Calculated properties

[r2SCAN + T-matrix and Boltzmann transport] m-hafnia, As(O) center, O_3c site, defect charge +1, As relaxed to an interstitial-like position next to the vacated site, n_def = 1×10²⁰ cm⁻³, without scattering by free carriers (remark: this method missed its lab check on dopants that give free carriers; the defect's scattering is probably a little low; the host's anharmonic force constants fit less well than usual): mean phonon relaxation rate due to defect scattering at 1.5 THz = 22 ns⁻¹, mean phonon relaxation rate due to defect scattering at 2 THz = 98 ns⁻¹, mean phonon relaxation rate due to defect scattering at 3 THz = 92 ns⁻¹, mean phonon relaxation rate due to defect scattering at 4 THz = 98 ns⁻¹, mean phonon relaxation rate due to defect scattering at 6 THz = 130 ns⁻¹, mean phonon relaxation rate due to defect scattering at 8 THz = 130 ns⁻¹
[HSE06 on r2SCAN+rVV10 geometries] charge-compensated La-doped HfO₂, space group Pbcn (No. 60), 6.25% cation-site doping, 1.56% of O sites vacant, -2% biaxial strain relative to the polar phase's (001) plane, lowest-energy orientation for this phase, one Hf₃₀La₂O₆₃ SQS cell (remark: not checked against measurements): highest occupied state relative to that of the polar Pca2_1 film (anion alignment) = -0.24 eV, conduction band edge relative to that of the polar Pca21 film, with levels aligned at the anions = -0.47 eV
[HSE06 ΔSCF on r2SCAN geometries] β-silicon nitride, Ti(Si)-C(Si) pair, charge -2, atom: Ti with 4 N at 1.91 to 2.03 Å and 1 C at 2.19 Å, part of the defect (remark: such values missed their lab check, which had only other elements; the ground state's spin is unsure): Ti 2p XPS chemical shift vs. Ti on the Si site (q = 0) = -2.25 eV
[harmonic transition-state theory on r2SCAN+rVV10//rev-vdW-DF2] dissociation of adsorbed RuF5 into adsorbed RuF4 and F on C2H5-precovered Ru(0001) (4.9 C2H5 per nm²), 1.02 nm² cell (remark: the same calculation in rev-vdW-DF2 missed its lab check on clean surfaces' barriers; the layer has a lower arrangement that the search missed; the search may have missed a lower arrangement of the layer; any barrier to entering the layer is left out; may be too fast, as any rise to the separated fragments isn't counted; further bonds break past the saddle): log10 of the reactive sticking probability at 300 °C, assuming no blocking by the layer = 0.0